First-principles data

indium(III) arsenate (P3$_1$21), cell parameters taken from InPO$_4$; MS2; effective mass of electrons 0.34 m_e
Mg$_4$ZnCdO$_6$ (Pm), under biaxial strain of -1% in the (001) plane; mBJ; effective mass of electrons 0.40 m_e